First-principles data

Within AM05, the neutral O vacancy in PbVAsO6 (space group P312, No. 149) (27 atoms per supercell, pure elements as reference) (remark: doubtful: it includes the strain energy of another functional's geometry) is found to have a defect formation energy of 3.0 eV. The neutral O interstitial in ordered Hf0.5Zr0.5S0.5Se1.5 (space group P3m1, No. 156) (48 atoms per supercell, pure elements as reference) was studied in DFT-LDA (remark: doubtful: it includes the strain energy of another functional's geometry), where its defect formation energy equals -2.3 eV. The neutral N vacancy (site 2 of 8) in YSc4In3N8 (space group Pm, No. 6) (32 atoms per supercell, pure elements as reference) was studied in r2SCAN meta-GGA, where its defect formation energy equals 3.7 eV. A neutral S self-interstitial in ordered HfS1.5Se0.5 (space group Pm, No. 6) (24 atoms per supercell, pure elements as reference) was studied in r2SCAN+D3(BJ), where its defect formation energy equals 1.4 eV. A neutral Rh vacancy in Rh3Cu5 (space group R-3m) (32-atom cell, Rh-rich) was studied in vdW-DF-C09 (remark: doubtful: it includes the strain energy of another functional's geometry), where its defect formation energy equals 1.6 eV. The neutral As vacancy (site 1 of 4) in Ga4BAs4Sb (space group R3m, No. 160) (40 atoms per supercell, pure elements as reference) was studied in PET-OMat-S (machine-learned potential), where its defect formation energy equals 1.2 eV. Within GGA-PBEsol, the neutral Al vacancy (site 4 of 5) in Ti4CuAl5 (space group P3m1, No. 156) (40 atoms per supercell, pure elements as reference) is found to have a defect formation energy of 2.2 eV. Neutral vanadium on the I site (next to 1 Cd and 2 V) in a sheet of VCdI4 (36 atoms per supercell, pure elements as reference) was studied in MACE-MPA-0 (machine-learned potential), where its defect formation energy equals 4.4 eV.